DFT results

the reaction W(CH3)6* → W(CH3)5* + CH3* on Si-terminated tetragonal WSi2(112) precovered with 3.2 N(CH3)2 per nm², 1.24 nm² cell | RPBE//rev-vdW-DF2 (remark: the reactant is unbound in this method, so this means little) | energy barrier for the surface reaction from the adsorbed initial state 0.67 eV
GaN in P6<sub>3</sub>mc, germanium on the gallium site at the undissociated basal-plane screw dislocation, Burgers vector 1/3⟨11-20⟩, line along ⟨11-20⟩, core structure: shuffle set, in the middle of a six-membered ring, one defect per 12.7 Å of line | r2SCAN meta-GGA (remark: this method missed its lab check in Si) | dislocation binding energy of the defect with charge +1, positive if attractive 0.10 eV
HCO adsorbed on the (0001) face of ruthenium with an existing adlayer of 2.5 acac/nm², 1.59 nm² cell, acac: acetylacetonate | RPBE//rev-vdW-DF2 (remark: the same calculation in rev-vdW-DF2 missed its lab check on clean surfaces; an adsorbed state may be short-lived) | formation energy referenced to gas-phase CH<sub>4</sub>, H<sub>2</sub>O and H<sub>2</sub> 2.06 eV
hydroxylated monoclinic HfO<sub>2</sub>(-111) surface (2.3 terminal OH/nm², 2.3 bridging OH/nm²), surface O atom (bonded to H and Hf, and to S of the adsorbate; accepting an H bond from O; 0.1 Å above the adsorbate-free surface's top heavy atom) beside intact adsorbed SF4, adsorbed at a surface density of 0.76 × 10¹⁴ per cm² | HSE06 ΔSCF on r²SCAN+rVV10 geometries (remark: its lab check passed, but had no case like this; partly dissociated, with a bond stretched by over 18%; at best metastable, as a reacted form is lower) | BE(O 1s) relative to E<sub>vac</sub> of the surface prior to adsorption (single-line experimental calibration) 537.20 eV | XPS chemical shift of O 1s from the substrate component 2.00 eV